Calculated properties

Within LAK, InAl2B2Sb4As (No. 44) (remark: doubtful) is found to have an effective mass of electrons of 0.20 m_0.
Within SevenNet-l3i5 (machine-learned potential), MnNi6In (No. 123) is found to have a lowest optical phonon frequency at Γ (imaginary shown as negative) of 96.62 cm⁻¹.